Simulation summary

YAgZn (No. 194)
functional: r2SCAN
EFG V<sub>zz</sub> (Y): -2.07 ×10²¹ V/m²
Y quadrupolar asymmetry parameter η<sub>Q</sub>: 0.00
EFG V<sub>zz</sub> (Ag): 14.3 ×10²¹ V/m²
Ag quadrupolar asymmetry parameter η<sub>Q</sub>: 0.00
EFG V<sub>zz</sub> (Zn): 9.29 ×10²¹ V/m²
Zn quadrupolar asymmetry parameter η<sub>Q</sub>: 0.00

Y2NbFeSi2 (P-4m2)
functional: r2SCAN
EFG V<sub>zz</sub> (Fe): 4.10 ×10²¹ V/m²
Fe quadrupolar asymmetry parameter η<sub>Q</sub>: 0.00
EFG V<sub>zz</sub> (Si): 2.08 ×10²¹ V/m²
Si quadrupolar asymmetry parameter η<sub>Q</sub>: 0.85

Zr4Ru3Pd (Pmmm)
functional: r2SCAN
EFG V<sub>zz</sub> (Pd): 2.40 ×10²¹ V/m²
Pd quadrupolar asymmetry parameter η<sub>Q</sub>: 0.47
abs(C<sub>Q</sub>) for Pd: 38.4 MHz
highest zero-field quadrupole resonance frequency of the Pd nuclei: 11.1 MHz

Na3LaNd2S6 (C2/m)
functional: r²SCAN+rVV10
EFG V<sub>zz</sub> (La): 4.32 ×10²¹ V/m²
La quadrupolar asymmetry parameter η<sub>Q</sub>: 0.06
abs(C<sub>Q</sub>) for La: 21.5 MHz
highest zero-field quadrupole resonance frequency of the La nuclei: 4.60 MHz

CaIr<sub>2</sub>In<sub>9</sub> (No. 191)
functional: r2SCAN
EFG V<sub>zz</sub> (Ca): -0.32 ×10²¹ V/m²
Ca quadrupolar asymmetry parameter η<sub>Q</sub>: 0.00
abs(C<sub>Q</sub>) for Ca: 0.319 MHz
highest zero-field quadrupole resonance frequency of the Ca nuclei: 0.068 MHz

Sr2LaAu6 (P6/mmm)
functional: r2SCAN
EFG V<sub>zz</sub> (Sr): 0.94 ×10²¹ V/m²
Sr quadrupolar asymmetry parameter η<sub>Q</sub>: 0.00
abs(C<sub>Q</sub>) for Sr: 6.93 MHz
highest zero-field quadrupole resonance frequency of the Sr nuclei: 1.16 MHz
EFG V<sub>zz</sub> (La): -1.71 ×10²¹ V/m²
La quadrupolar asymmetry parameter η<sub>Q</sub>: 0.00

CaCu<sub>6</sub>In<sub>6</sub> (No. 71)
functional: r2SCAN
EFG V<sub>zz</sub> (Ca): -0.32 ×10²¹ V/m²
Ca quadrupolar asymmetry parameter η<sub>Q</sub>: 0.45
abs(C<sub>Q</sub>) for Ca: 0.314 MHz
highest zero-field quadrupole resonance frequency of the Ca nuclei: 0.066 MHz

Ti<sub>4</sub>ZnAl<sub>4</sub> (No. 139)
functional: r2SCAN
EFG V<sub>zz</sub> (Ti): 0.59 ×10²¹ V/m²
Ti quadrupolar asymmetry parameter η<sub>Q</sub>: 0.20
abs(C<sub>Q</sub>) for Ti: 3.50 MHz
highest zero-field quadrupole resonance frequency of the Ti nuclei: 0.747 MHz
EFG V<sub>zz</sub> (Zn): 3.35 ×10²¹ V/m²
Zn quadrupolar asymmetry parameter η<sub>Q</sub>: 0.00

MgTiNi<sub>14</sub> (No. 123)
functional: r2SCAN
EFG V<sub>zz</sub> (Mg): 0.12 ×10²¹ V/m²
Mg quadrupolar asymmetry parameter η<sub>Q</sub>: 0.00
abs(C<sub>Q</sub>) for Mg: 0.579 MHz
highest zero-field quadrupole resonance frequency of the Mg nuclei: 0.174 MHz
EFG V<sub>zz</sub> (Ti): -1.03 ×10²¹ V/m²
Ti quadrupolar asymmetry parameter η<sub>Q</sub>: 0.00

AgZnSn (No. 139)
functional: r2SCAN
EFG V<sub>zz</sub> (Sn): 4.37 ×10²¹ V/m²
Sn quadrupolar asymmetry parameter η<sub>Q</sub>: 0.00

InMoO<sub>4</sub> (No. 65)
functional: r²SCAN+U
EFG V<sub>zz</sub> (In): 3.17 ×10²¹ V/m²
In quadrupolar asymmetry parameter η<sub>Q</sub>: 0.78
abs(C<sub>Q</sub>) for In: 59.1 MHz
highest zero-field quadrupole resonance frequency of the In nuclei: 9.35 MHz
EFG V<sub>zz</sub> (Mo): 6.09 ×10²¹ V/m²
Mo quadrupolar asymmetry parameter η<sub>Q</sub>: 0.20

ScAg<sub>6</sub>Zn<sub>8</sub> (No. 148)
functional: r2SCAN
EFG V<sub>zz</sub> (Sc): 1.98 ×10²¹ V/m²
Sc quadrupolar asymmetry parameter η<sub>Q</sub>: 0.00
abs(C<sub>Q</sub>) for Sc: 10.5 MHz
highest zero-field quadrupole resonance frequency of the Sc nuclei: 2.26 MHz
EFG V<sub>zz</sub> (Ag): -4.54 ×10²¹ V/m²
Ag quadrupolar asymmetry parameter η<sub>Q</sub>: 0.35

SrTe<sub>2</sub> (No. 15)
functional: r²SCAN+rVV10
EFG V<sub>zz</sub> (Sr): 0.69 ×10²¹ V/m²
Sr quadrupolar asymmetry parameter η<sub>Q</sub>: 0.87
abs(C<sub>Q</sub>) for Sr: 5.08 MHz
highest zero-field quadrupole resonance frequency of the Sr nuclei: 0.792 MHz
EFG V<sub>zz</sub> (Te): 75.4 ×10²¹ V/m²
Te quadrupolar asymmetry parameter η<sub>Q</sub>: 0.13

C<sub>15</sub>H<sub>8</sub>N<sub>2</sub>OS (No. 4)
functional: r²SCAN+rVV10
EFG V<sub>zz</sub> (O): -17.8 ×10²¹ V/m²
O quadrupolar asymmetry parameter η<sub>Q</sub>: 0.24
abs(C<sub>Q</sub>) for O: 11.0 MHz
highest zero-field quadrupole resonance frequency of the O nuclei: 3.27 MHz
EFG V<sub>zz</sub> (S): 15.5 ×10²¹ V/m²
S quadrupolar asymmetry parameter η<sub>Q</sub>: 0.63

barium gallate (BaGa<sub>2</sub>O<sub>4</sub>) (No. 182)
functional: r2SCAN
EFG V<sub>zz</sub> (Ba): -15.7 ×10²¹ V/m²
Ba quadrupolar asymmetry parameter η<sub>Q</sub>: 0.00
abs(C<sub>Q</sub>) for Ba: 89.4 MHz
highest zero-field quadrupole resonance frequency of the Ba nuclei: 44.7 MHz
EFG V<sub>zz</sub> (Ga): 2.42 ×10²¹ V/m²
Ga quadrupolar asymmetry parameter η<sub>Q</sub>: 0.00

NiRh<sub>2</sub>Ir<sub>2</sub> (No. 71)
functional: r2SCAN
EFG V<sub>zz</sub> (Ni): -2.11 ×10²¹ V/m²
Ni quadrupolar asymmetry parameter η<sub>Q</sub>: 0.79
abs(C<sub>Q</sub>) for Ni: 8.25 MHz
highest zero-field quadrupole resonance frequency of the Ni nuclei: 4.54 MHz
EFG V<sub>zz</sub> (Rh): 2.64 ×10²¹ V/m²
Rh quadrupolar asymmetry parameter η<sub>Q</sub>: 0.25